{"compound": "Cr7Ir", "space_group": "P4/mmm", "system": "on the lattice of Co7Ir", "method": "DFT-PBEsol", "mean NN distance [Å]": 2.422, "mean first-shell distance ⟨R⟩ for the Cr site [Å]": 2.529}